When monoclinic YCm₅N₆ [C2/m] is calculated with r2SCAN, the ΔEf with SOC is -1.635 eV atom⁻¹ and the D(EF) with spin-orbit interaction is 0.10 per eV per atom.
When monoclinic BaHfZnAs₃ [P2₁/m] is calculated with r²SCAN+rVV10, the imaginary dielectric function ε2 (interband only) at 3 eV is 7.7 and the imaginary dielectric function ε2 (interband only) at 5 eV is 11.
When orthorhombic ScGa₃Al₂ [Cmmm] is calculated with r2SCAN, the hyperbolic bandwidth is 0.00 eV and the interband ε2 averaged over 800–2500 nm is 75.
We ran HSE06 on trigonal ZnScInF₆ [P312] and found that its theoretical min. direct gap is 5.06 eV and its theoretical E_gap with SO coupling is 4.88 eV.